DFT results

zincblende GaSb (F-43m, #216) | PBE | bulk elastic modulus 46 GPa [lab value: bulk modulus = 56.3 GPa (zincblende)]